- a 6-layer stack of MoS2 in AbA BcB CaC AbA CaC AbA stacking, sites lettered from the bottom, anions in capitals: rev-vdW-DF2 with spin-orbit coupling (remark: not checked against measurements) layer 6 character of the valence-band maximum (bottom layer = 1) 6 %, conduction band minimum at 0.56 of the way along Γ–K relative to the top vacuum level -4.694 eV, contribution of layer 1 from the bottom to the conduction band minimum 27 %, contribution of layer 2 from the bottom to the conduction band minimum 37 %, contribution of layer 3 from the bottom to the conduction band minimum 22 %, contribution of layer 4 from the bottom to the conduction band minimum 8 %